Formula	System	Method	Remark	Result
*CH2 + *O → *CH + *OH on Mo(111)	-	optB88-vdW//rev-vdW-DF2	not checked against measurements	ΔrE for separately adsorbed species 0.17 eV
bond scission of adsorbed CH3NCH that gives CH3NC* and H* on rhodium (111)	-	RPBE//rev-vdW-DF2	not checked against measurements	ΔrE for separately adsorbed species -0.21 eV
bond scission of adsorbed CH3C(CH)(CH3)NH2 that gives CH3C(C)(CH3)NH2* and H* on ruthenium (0001)	-	RPBE//rev-vdW-DF2	not checked against measurements	ΔrE for separately adsorbed species -0.52 eV
Si36N22C28H54 model of a-SiCN:H at 39 at% H	reaction Si-C + H2S → Si-SH + H-C of one molecule with one Si-C bond, at one 1.92 Å bond picked for a low transition state, with the attacked Si bonded to 2 N and 2 C, and the leaving C to 1 H and 3 Si at angles of 93°, 102° and 146° to the bond	r2SCAN+rVV10	this method missed its lab check on reaction energies; the glass is a bond-switching model	ΔrE relative to the infinitely separated molecule and glass, negative if exoergic -0.59 eV
formation of MoO2Br2* and NH* from MoO2(NH)Br2* on the Mo/N-terminated (001) facet of β-phase Mo2N	-	r2SCAN+rVV10//rev-vdW-DF2	this method puts whole depositions too far uphill	ΔrE for separately adsorbed species -1.38 eV
CHOH* dissociation into HCO* + H* on ScSi(010) (Sc/Si termination, c < a < b setting)	-	RPBE//rev-vdW-DF2	not checked against measurements; the program warned about an electronic state	ΔrE for separately adsorbed species -1.25 eV
reaction Rh(C2H4)2(Cp)* → Rh(C2H4)2* + (Cp)* on Si-terminated MnP-type RhSi(011) (axes b < a < c)	-	RPBE//rev-vdW-DF2	this method puts whole depositions too far uphill	ΔrE for separately adsorbed species -1.22 eV
reaction Sc(cyclo[CCHCHCHCH])(Me-amd)(Cp)* → Sc(Me-amd)(Cp)* + cyclo[CCHCHCHCH]* on Al/Sc-terminated Al3Sc(111)	Me-amd: N,N'-dimethylacetamidinate	optB88-vdW//rev-vdW-DF2	this method puts whole depositions too far uphill	ΔrE for separately adsorbed species 0.11 eV
the reaction SiI3N(CH3)2* → N(CH3)2* + SiI3* on Si-terminated TaSi2(10-12)	-	RPBE//rev-vdW-DF2	not checked against measurements	ΔrE for separately adsorbed species -1.06 eV
OH-terminated amorphous TiO2 (4.1 OH nm⁻²)	reaction O-H* + Ru(EtCp)2 → O-Ru(EtCp)* + EtCpH (Ru(EtCp)2 = bis(ethylcyclopentadienyl)ruthenium) at a full inhibitor layer of acetic acid (bound by AcOH + OH* → C2H3O2* + H2O; 4.1 per nm²), less one molecule per cell,, 1.46 nm² cell	optB88-vdW//r2SCAN+rVV10	not checked against measurements; one patch of a glass that a learned potential made	energy change of reaction from isolated reactants to adsorbed products -0.66 eV
TiN(111) surface with a full O monolayer at bulk-continuation N sites, one in three O present as O-H	reaction pyridine → C5H4N* + H* (by C-H scission), 0.93 nm² cell	r2SCAN+rVV10	not checked against measurements	energy change of reaction from isolated reactants to adsorbed products 1.04 eV
elementary step HCl(ads) + O(ads) → OH(ads) + Cl(ads) on Co(0001)	-	RPBE//rev-vdW-DF2	not checked against measurements	ΔrE for separately adsorbed species -1.33 eV
adsorbed-state dissociation Al(CH3CH(CH2)CH3)Cl2* → AlCl2* + CH3CH(CH2)CH3* on IrAl(110) terminated by both Al and Ir	-	optB88-vdW//rev-vdW-DF2	this method puts whole depositions too far uphill	ΔrE for separately adsorbed species -0.14 eV
elementary step C2H6* → C2H5* + H* at the Co/Si-terminated (100) surface of CoSi	-	RPBE//rev-vdW-DF2	not checked against measurements	ΔrE for separately adsorbed species 0.40 eV
reaction Ti(N(CH3)2)2Cl2* → Ti(N(CH3)2)2Cl* + Cl* on Si-terminated C54-TiSi2(111)	-	rev-vdW-DF2	this method puts whole depositions too far uphill	ΔrE for separately adsorbed species 0.47 eV
conversion of AlBr* + H* to Al* + HBr* over Al3Ta(110) with Al termination	-	rev-vdW-DF2	this method puts whole depositions too far uphill; the surface itself rearranges	ΔrE for separately adsorbed species 1.06 eV
Cu2O(100) surface bearing 5.6 bridging OH groups per nm², representing the native oxide of copper	reaction [C6H6N]* + Hf(NMe2)4 → NMe2* + [C6H6N]Hf(NMe2)3 (Hf(NMe2)4 = tetrakis(dimethylamido)hafnium) at a full inhibitor layer of aniline (bound by aniline + OH* → C6H6N* + H2O; 4.2 per nm²), less one molecule per cell,, 1.43 nm² cell	optB88-vdW//r2SCAN+rVV10	not checked against measurements; in the adsorbed product the ligand only bridges to the surface	energy change of reaction from isolated reactants to adsorbed products 1.15 eV
α-cristobalite SiO2(101) with 4.9 single silanols per nm²	reaction O-SiH2I* + H → O-SiH2* + HI (ligand's removal by a hydrogen atom; following O-H* + SiH2I2 → O-SiH2I* + HI; the grafted Si is bonded to one O of the surface), 1.63 nm² cell	HSE06-D3(BJ)//r2SCAN+rVV10	not checked against measurements	reaction energy from separated reactants to separated products 0.46 eV
clean (111) surface of copper	reaction RuCp2 → C10H9Ru* + H* (by C-H scission; RuCp2 = bis(cyclopentadienyl)ruthenium) at a full inhibitor layer of butylphosphonic acid (bound by BuPO3H2 → PC4H10O3* + ½ H2; 5.4 per nm²), less one molecule per cell,, 1.48 nm² cell	r2SCAN+rVV10	not checked against measurements; the inhibitors move aside, over an unknown barrier; the reference layer relaxed to a lower form	energy change of reaction from isolated reactants to adsorbed products 2.28 eV
OH-terminated amorphous HfO2 (6.7 OH nm⁻²)	reaction [C5H9O2]* + Hf(NMe2)4 → NMe2* + [C5H9O2]Hf(NMe2)3* (Hf(NMe2)4 = tetrakis(dimethylamido)hafnium) at a full inhibitor layer of pivalic acid (bound by tBuCOOH + OH* → C5H9O2* + H2O; 3.3 per nm²), 1.19 nm² cell	ωB97M-V//r2SCAN+rVV10	not checked against measurements; a chelated product may be lower; a product has no bond to the surface, and might desorb; one patch of a glass that a learned potential made	energy change of reaction from isolated reactants to adsorbed products 0.25 eV
CH3C(C)NCCHN* → CH3C(C)NC* + HCN* on Al/Co-terminated CoAl(110)	-	optB88-vdW//rev-vdW-DF2	not checked against measurements; the program warned about an electronic state	ΔrE for separately adsorbed species -0.35 eV
reaction Ti(C2H5)(CH3)Cl2* + H* → Ti(CH3)Cl2* + C2H6* on Al-terminated Al3Ti(110)	-	r2SCAN+rVV10//rev-vdW-DF2	this method puts whole depositions too far uphill; may include the slab's own magnetism	ΔrE for separately adsorbed species -0.34 eV
the reaction Ni(Cp)* + H* → Ni* + CpH* on Al/Ni-terminated NiAl(110)	-	optB88-vdW//rev-vdW-DF2	this method puts whole depositions too far uphill	ΔrE for separately adsorbed species 1.69 eV
bond scission of adsorbed Al(CH3)F2 that gives Al(CH3)F* and F* on tungsten (110)	-	r2SCAN+rVV10//rev-vdW-DF2	this method puts whole depositions too far uphill	ΔrE for separately adsorbed species 0.54 eV
the reaction COH* → OH* + C* on Si-terminated CoSi2(111)	-	optB88-vdW//rev-vdW-DF2	not checked against measurements; the surface itself rearranges	ΔrE for separately adsorbed species -0.18 eV
bare Ir(111)	reaction SiH4 → SiH3* + H* (dissociative adsorption), 1.02 nm² cell	rev-vdW-DF2//r2SCAN+rVV10	not checked against measurements; other bonds change too	energy of reaction, from isolated reactants to product -2.30 eV
reaction Cu(dmap)2* → Cu(CH3N(CH3)CH2CH(CH2)O)(dmap)* + H* on Al-terminated θ-CuAl2(001)	dmap: 1-dimethylamino-2-propoxide	r2SCAN+rVV10//rev-vdW-DF2	this method puts whole depositions too far uphill; a bond is so stretched that an adsorbate may be little more than its pieces	ΔrE for separately adsorbed species 0.26 eV
the reaction SiBrI2* → SiBrI* + I* on Si-terminated NbSi2(10-12)	-	r2SCAN+rVV10//rev-vdW-DF2	not checked against measurements	ΔrE for separately adsorbed species -0.65 eV
Ta(NH3)Cl* dissociation into TaCl* + NH3* on the nitrogen-terminated (10-11) surface of ε-TaN	-	r2SCAN+rVV10//rev-vdW-DF2	this method puts whole depositions too far uphill	ΔrE for separately adsorbed species -0.40 eV
Si(111) with one H bonded to every outermost Si atom	etch step (*Si)GeH2Cl → *SiCl + GeH2(g) (GeH2 leaving), 1.15 nm² cell	ωB97M-V//r2SCAN+rVV10	r2SCAN+rVV10 missed its lab check on desorption	ΔE_rxn including desorption of the products 1.76 eV
the reaction SiHF* → SiH* + F* on Si-terminated hexagonal MoSi2(10-11)	-	RPBE//rev-vdW-DF2	not checked against measurements	ΔrE for separately adsorbed species -0.16 eV
NH2* + O* → NH* + OH* step on the (110) surface of RhAl with mixed Al/Rh termination	-	r2SCAN+rVV10//rev-vdW-DF2	not checked against measurements	ΔrE for separately adsorbed species 0.12 eV